With ωB97M-V//ωB97X-D3(BJ), we obtain for gaseous Ru(OMe)3⁻ (triplet, anion of: trimethoxoruthenium) (remark: a ground state's spin is unsure) an E(singlet) − E(triplet) of 0.09 eV and an electronic energy of the quintet relative to the triplet of 0.33 eV.

Calculations on a surface Hf atom (bonded to 5 O and N, and to N of the adsorbate; 1.2 Å below the adsorbate-free surface's top heavy atom) beside intact adsorbed aniline on aminated monoclinic HfO2(001), with 3.8 bridging NH2 and 3.8 bridging OH per nm² (coverage 0.95 per nm²) with PBEsol ΔSCF on r2SCAN+rVV10 geometries (remark: its lab check passed, but had no case like this; the surface is metastable, as it has a lower form; less sure for a transition metal in a compound) yield a Hf 4f7/2 relative binding energy (substrate line set to zero) of -0.22 eV.

With RPBE, we obtain for RuAl (Pm-3m) (under a constant hydrostatic pressure of 8 GPa, in tension along [100], other stresses relaxed, stress and strain counted from the hydrostatic state) a true tensile stress at 1% strain of 2.28 GPa, a true tensile stress at 2.5% strain of 5.50 GPa, a true tensile stress at 5% strain of 10.4 GPa, a true tensile stress at 7.5% strain of 14.7 GPa, a true tensile stress at 10% strain of 18.5 GPa and a true tensile stress at 12.5% strain of 21.6 GPa.

Calculations on one Ru atom on free-standing monolayer GaSe with one Se vacancy in the upper face (where it lands from above) with r2SCAN+rVV10 (remark: this method missed its lab check) yield a z − z_mid, with z_mid the mid-plane of the sheet of 2.65 Å.

With r2SCAN meta-GGA, we obtain for an In atom (neighbours O at 2.09, 2.10, 2.16, 2.17 and 2.18 Å; nearest metal Zn at 2.94 Å; 3.63 Å from the defect) at interstitial H (charge 0; as H on metal; nearest metals Zn at 1.7 Å, In at 2.5 Å, In at 2.7 Å, Zn at 2.9 Å and In at 3.1 Å) in amorphous In-Ga-Zn-O (In:Ga:Zn = 4:1:1) (remark: a learned potential made the glass; the structure isn't a minimum in HSE06; this method's Ga and In couplings were 30 to 70% too small in two measured radicals; the isotropic part lacks core polarization; this form is never the stable one in HSE06) an A_iso(¹¹⁵In) of -34.8 MHz, a ¹¹⁵In hyperfine interaction along the principal axis of weakest coupling of -33.9 MHz, a second-strongest principal hyperfine coupling to the indium-115 nucleus of -34.8 MHz and a strongest principal hyperfine coupling to the indium-115 nucleus of -35.5 MHz.

With transition-state theory on RPBE//r2SCAN+rVV10, we obtain for the etch step (*Si)GeH2F + HF(g) + H2O(g) → *SiH + GeH2F2(g) + H2O(g) (HF breaking the last Ge-Si back bond, with H2O as the proton's relay) on slab of Si(111) whose top-layer atoms are each capped with one H (1.15 nm² slab model) (remark: r2SCAN+rVV10 missed its lab check on barriers) a base-10 logarithm of the first-order rate constant in s⁻¹ for reaction of the adsorbed reactant at 25 °C of -25.2 and a base-10 logarithm of the first-order rate constant in s⁻¹ for reaction of the adsorbed reactant at 250 °C of -9.9.

With r2SCAN + Boltzmann transport with a constant mean free path, we obtain for Cr3Si-type PtNb3 (geometry optimized at the r²SCAN level) (remark: not checked against measurements; the lattice has imaginary phonons at 295 K in one or more functionals) a transverse orbital magnetoresistance Δρ/ρ at Bλ = 100 T nm (averaged over three axes) of 4.0 %, a transverse orbital magnetoresistance Δρ/ρ at Bλ = 1000 T nm (averaged over three axes) of 89 %, a longitudinal orbital magnetoresistance Δρ/ρ at Bℓ = 100 T nm, averaged over three axes of 1.5 % and a longitudinal orbital magnetoresistance Δρ/ρ at Bℓ = 1000 T nm, averaged over three axes of 23 %.

Calculations on a 5-atom Al cluster on Cu(100) (lowest form found, unreacted with the surface) with r2SCAN+rVV10 (remark: this method missed its lab check; a larger cell may hold a lower, longer shape) yield an E_b/n relative to isolated adatoms (positive = attractive) of 0.22 eV, an energy cost of splitting off one atom as an isolated adatom of 0.17 eV, a formation energy per metal atom (reference: bulk metal) of -0.27 eV, a mean adsorption energy per atom relative to free atoms (positive = exothermic) of 4.00 eV and a splitting energy into 3-atom + 2-atom adsorbed clusters of 0.54 eV.